DFT results

bare m-HfO2(-111) surface, surface Hf atom (bonded to 6 O and H, and to Si of the adsorbate; 0.8 Å below the adsorbate-free surface's top heavy atom) beside reacted Si2H6 (split into SiH3 (on O) and SiH3 (on Hf)), surface coverage 0.76 nm⁻² / r2SCAN+rVV10 (remark: other products may be lower) / shortest bond length Hf-O 1.97 Å / longest bond length Hf-O 2.29 Å / bond length Hf-H 2.21 Å / bond length Hf-Si (to the adsorbate) 3.14 Å